Calculated properties

According to r2SCAN+D3(BJ), Na3Ag2 (P4/mmm) (+4.5% shear strain between [100] and [001]) has an electronic density of states near the Fermi level (within about 0.2 eV) of 0.264 states/eV per atom.